Calculated properties

O-vacancy center plus extra H in the near-interface region of the HfSiO4/Si(001) structure, 0.4 Å into the amorphous HfSiO4 from interface 1, the upper (001) face of silicon against HfSiO4 by HSE06 (remark: one site in one model; not checked against measurements) → binding energy (positive if bound) relative to interstitial H 7.6 Å into the amorphous HfSiO4 (Fermi level at the VBM of Si) 1.05 eV, binding energy (positive if bound) relative to interstitial H 7.6 Å into the amorphous HfSiO4 (Fermi level at mid-gap of Si) 1.05 eV, binding energy (positive if bound) relative to interstitial H 7.6 Å into the amorphous HfSiO4 (Fermi level at the CBM of Si) 0.04 eV